DFT results

Within DFT (PBE), FeNi2O4 [Fd-3m] (+1.5% biaxial strain in the (001) plane) (remark: doubtful) is found to have a density of 5.891 g/cm³, a mean distance to the nearest neighbour of 1.855 Å, a shortest distance from O to its first shell of neighbours of 1.806 Å, a longest distance from O to its first shell of neighbours of 2.016 Å and a strain normal to the (001) plane of -2.538 %. Within DFT (PBEsol), ordered In0.4Al0.6N [R3m] is found to have a density of 5.099 g/cm³, a mean distance to the nearest neighbour of 1.932 Å, a lattice constant a of 3.258 Å, a lattice constant c of 40.46 Å and a mean distance from the In site to its 4 nearest neighbours of 2.108 Å. Within DFT (PBEsol), Bi2ScAlO6 [C2/m] is found to have a density of 7.839 g/cm³, a mean distance to the nearest neighbour of 1.986 Å, a lattice constant a of 5.865 Å, a lattice constant b of 5.500 Å, a lattice constant c of 7.697 Å and a β of the conventional cell of 91.19 °. Within DFT (PBEsol), Hg6SSe4Te [P3m1] is found to have a density of 7.932 g/cm³, a mean distance to the nearest neighbour of 2.642 Å, a lattice constant a of 4.357 Å, a lattice constant c of 21.38 Å and a mean distance from the Hg site to its 4 nearest neighbours of 2.672 Å.